Computed values

- tetragonal BaCaLa₂Au (P4/mmm): DFT-r2SCAN electronic DOS in a window of about ±0.2 eV centered on the Fermi energy 1.246 states/eV per atom, orientationally averaged unscreened plasma frequency 2.638 eV, in-plane Drude plasma frequency 2.645 eV, bare c-axis plasma frequency ωp,c 2.625 eV, (ρλ)_avg over directions 22.45 10⁻¹⁶ Ω m², resistivity–mean free path product in the basal plane 22.54 10⁻¹⁶ Ω m²
- Hf2Zn3Ga (Pmm2): optB88-vdW electronic DOS in a window of about ±0.2 eV centered on the Fermi energy 0.469 states/eV per atom